Computed values

With PBE, we obtain for FePtPdNi in Pmmm (-3.6% biaxial strain in the (001) plane, other dimensions held) a mean nearest-neighbour (NN) spacing of 2.562 Å, a minimum distance from Pd to its nearest neighbors of 2.562 Å and a longest Pd–X distance (X = first-shell neighbor) of 2.678 Å.
With PBE, we obtain for a two-dimensional crystal of LiBiCl4 (+1.5% biaxial strain in its plane) a mean nearest-neighbour (NN) spacing of 2.705 Å, a thickness between the outermost atoms of 3.093 Å and a minimum distance from Cl to its nearest neighbors of 2.655 Å.
Calculations on a two-dimensional crystal of ordered Mg0.5Cd0.5Cl2 (on the lattice of MgZnCl4) with PBE yield a mean nearest-neighbour (NN) spacing of 2.526 Å, a thickness between the outermost atoms of 3.019 Å and an average nearest-neighbor distance at the 6-coordinate Cd site of 2.618 Å.
Calculations on Ta3TiSi8 in C222 (+2.4% uniaxial strain along [010], other dimensions held) with r2SCAN yield a mean nearest-neighbour (NN) spacing of 2.570 Å, a minimum distance from Si to its nearest neighbors of 2.498 Å and a longest Si–X distance (X = first-shell neighbor) of 3.266 Å.
Calculations on MgSnSi2O7 in C2 (+2.25% shear strain between [001] and [010]) with PBE yield a mean nearest-neighbour (NN) spacing of 1.715 Å, a minimum distance from O to its nearest neighbors of 1.620 Å and a longest O–X distance (X = first-shell neighbor) of 1.658 Å.
Calculations on WReS3Te in P3m1 (on the lattice of VReS3Te) with PBE+D3(BJ) yield a mean nearest-neighbour (NN) spacing of 2.452 Å and an average nearest-neighbor distance at the 3-coordinate W site of 2.416 Å.
Calculations on Nb5Cu4Si4 in I4/m (+1% biaxial strain in the (001) plane, other dimensions held) with PBE yield a mean nearest-neighbour (NN) spacing of 2.462 Å, a minimum distance from Si to its nearest neighbors of 2.356 Å and a longest Si–X distance (X = first-shell neighbor) of 2.821 Å.
Calculations on V3Pt in Pm-3n (on the lattice of Ti3Pt) with PBE yield a mean nearest-neighbour (NN) spacing of 2.595 Å and an average nearest-neighbor distance at the 14-coordinate V site of 2.930 Å.
Calculations on ZrMoN2 in P4/mmm (on the lattice of ZrTiN2) with PBEsol yield a mean nearest-neighbour (NN) spacing of 2.198 Å and an average nearest-neighbor distance at the 6-coordinate Mo site of 2.201 Å.
With PBE, we obtain for NbVW2 in P2/m (+2.4% uniaxial strain along [010], other dimensions held) a mean nearest-neighbour (NN) spacing of 2.726 Å, a minimum distance from W to its nearest neighbors of 2.706 Å and a longest W–X distance (X = first-shell neighbor) of 3.215 Å.
Calculations on CuAu-ordered AlInAs2 in P-4m2 (+2.4% biaxial strain in the (001) plane, other dimensions held) with PBEsol yield a mean nearest-neighbour (NN) spacing of 2.554 Å, a minimum distance from As to its nearest neighbors of 2.520 Å and a longest As–X distance (X = first-shell neighbor) of 2.657 Å.
Calculations on Hf2Zr2N3 in R3m (+1.6% biaxial strain in the (0001) plane, other dimensions held) with PBE yield a mean nearest-neighbour (NN) spacing of 2.284 Å, a minimum distance from Hf to its nearest neighbors of 2.259 Å and a longest Hf–X distance (X = first-shell neighbor) of 2.316 Å.
Calculations on ordered Si0.5Ge0.5 in Pmma (+2.4% biaxial strain in the (100) plane, other dimensions held) with PBEsol yield a mean nearest-neighbour (NN) spacing of 2.426 Å, a minimum distance from Ge to its nearest neighbors of 2.456 Å and a longest Ge–X distance (X = first-shell neighbor) of 2.472 Å.
With PBEsol, we obtain for Fe4Pt5Ni7 in P-4m2 (+1.5% shear strain between [100] and [001]) a mean nearest-neighbour (NN) spacing of 2.547 Å, a minimum distance from Ni to its nearest neighbors of 2.538 Å and a longest Ni–X distance (X = first-shell neighbor) of 2.696 Å.
With PBEsol, we obtain for a two-dimensional crystal of TiSnS2Se2 (on the lattice of TiReS2Se2) a mean nearest-neighbour (NN) spacing of 2.455 Å, a thickness between the outermost atoms of 3.579 Å and an average nearest-neighbor distance at the 6-coordinate Sn site of 2.651 Å.
With PBE+D3(BJ), we obtain for Hf2ZrS6 in P-3m1 (+4.5% shear strain between [11-20] and [1-100]) a mean nearest-neighbour (NN) spacing of 2.529 Å, a minimum distance from S to its nearest neighbors of 2.526 Å and a longest S–X distance (X = first-shell neighbor) of 2.569 Å.
Calculations on CsTlCl3 in Fm-3m (+2% uniaxial strain along [110], other dimensions held) with r2SCAN yield a mean nearest-neighbour (NN) spacing of 2.911 Å, a minimum distance from Cl to its nearest neighbors of 2.599 Å and a longest Cl–X distance (X = first-shell neighbor) of 3.017 Å.
With PBEsol, we obtain for 2H-ScCuO2 in P6_3/mmc (+2.4% biaxial strain in the (10-10) plane, other dimensions held) a mean nearest-neighbour (NN) spacing of 1.920 Å, a minimum distance from O to its nearest neighbors of 1.851 Å and a longest O–X distance (X = first-shell neighbor) of 1.851 Å.
Calculations on SrPbTi2O6 in P4/mmm (-3% uniaxial strain along [001], other dimensions held) with PBE yield a mean nearest-neighbour (NN) spacing of 2.106 Å, a minimum distance from Pb to its nearest neighbors of 2.781 Å and a longest Pb–X distance (X = first-shell neighbor) of 2.794 Å.
Calculations on AcH2 in Fm-3m (-2.25% uniaxial strain along [111], other dimensions held) with r2SCAN yield a mean nearest-neighbour (NN) spacing of 2.529 Å, a minimum distance from Ac to its nearest neighbors of 2.529 Å and a longest Ac–X distance (X = first-shell neighbor) of 2.549 Å.
With r2SCAN, we obtain for ordered W0.25Mo0.75 in C2/m (-1.5% biaxial strain in the (010) plane, other dimensions held) a mean nearest-neighbour (NN) spacing of 2.695 Å, a minimum distance from Mo to its nearest neighbors of 2.695 Å and a longest Mo–X distance (X = first-shell neighbor) of 2.723 Å.
Calculations on ordered W0.5Mo0.5AsI in P-6m2 (on the lattice of WMoP2I2) with rev-vdW-DF2 yield a mean nearest-neighbour (NN) spacing of 2.659 Å and an average nearest-neighbor distance at the 3-coordinate As site of 2.532 Å.
Calculations on MnFeNi6 in P4/mmm (+1% biaxial strain in the (001) plane, other dimensions held) with PBEsol yield a mean nearest-neighbour (NN) spacing of 2.476 Å, a minimum distance from Mn to its nearest neighbors of 2.500 Å and a longest Mn–X distance (X = first-shell neighbor) of 2.509 Å.
With PBE, we obtain for K2NiF4-type Sr2HfO4 (+2% uniaxial strain along [100], other dimensions held) a mean nearest-neighbour (NN) spacing of 2.180 Å, a minimum distance from O to its nearest neighbors of 2.057 Å and a longest O–X distance (X = first-shell neighbor) of 2.100 Å.